Calculated properties

1. Al adatom on Cu(110): transition-state theory on r2SCAN+rVV10 (remark: this method missed its lab check on barriers; the prefactor is assumed, and may be tenfold off) surface exchange rate per path for the adatom at 25 °C 3.7e+08 s⁻¹, surface exchange rate per path for the adatom at 100 °C 2.3e+09 s⁻¹, surface exchange rate per path for the adatom at 250 °C 1.9e+10 s⁻¹, surface exchange rate per path for the adatom at 400 °C 6.1e+10 s⁻¹